Calculated properties

Crystal, Case, Method, Remark, Result
bare AlN(10-10), "reaction WF6 → WF5* + F* (dissociative adsorption), 0.93 nm² cell", rev-vdW-DF2//r²SCAN+rVV10, r2SCAN+rVV10 missed its lab check on barriers; a lower path may exist, barrier height referenced to the adsorbed state 0.00 eV; transition-state energy relative to the separated reactants -3.52 eV
Ge(100)-(2×1):H with one H on each dimer atom, "etch step I(g) → I (on its neighbour Ge), with the surface's Ge-Ge (the named bond) parted, and Ge-H formed (the first reaction of I• near the Ge-Ge dimer bond of (*Ge)2(*GeH)GeI), 1.28 nm² surface cell", RPBE//r²SCAN+rVV10, r2SCAN+rVV10 missed its lab check on barriers; a barrierless path may exist; another bond may react more easily; semilocal DFT tends to lower or remove radicals' barriers, E(TS) − E(adsorbed state) 0.22 eV
fluorinated α-Al₂O₃(0001) with 10.2 F/nm², "ligand transfer F* + Zn(CH3)2 → CH3* + ZnF(CH3), which hands CH3 to a top Al atom (originally bonded to 2 O and 2 F), 1.37 nm² surface cell", ωB97M-V//r²SCAN+rVV10, r2SCAN+rVV10 missed its lab check on barriers; the starting site has a lower form, E(TS) − E(adsorbed state) 0.09 eV; transition-state energy relative to the separated reactants -0.55 eV; transition-state energy relative to the adsorbed products 0.07 eV
a-SiO₂ with 4.1 F/nm², "ligand transfer F* + CCl4 → Cl* + CFCl3, which hands Cl to a top Si atom (originally bonded to 3 O and 1 F), 1.45 nm² surface cell", HSE06-D3(BJ)//r²SCAN+rVV10, "r2SCAN+rVV10 missed its lab check on barriers; a higher saddle may lie on the way; one patch of a glass that a learned potential made; the saddle covers only part of the step; the saddle may be that of another motion; the surface is metastable, as it has a lower form", "E(TS) − E(adsorbed state) 2.45 eV; transition-state energy relative to the separated reactants 1.89 eV; transition-state energy relative to the adsorbed products 1.78 eV; overall activation energy with desorption included, taken as the largest climb from any state to a later one 2.45 eV"